First-principles data

Calculations on HfZr₅VSb₂ (Amm2) with PBEsol yield a longitudinal wave velocity of the polycrystalline aggregate of 4.752 km s⁻¹, a vt (polycrystal) of 2.496 km s⁻¹ and a θD from the mean sound velocity of 301.4 K.
With HSEsol, we obtain for a slab model of the (100) surface of CaPdAuGa₂ (thickness: approx. 8 Å, indexing: ordered cell, substitution: Ag for outermost Au) a work function φ of 3.88 eV.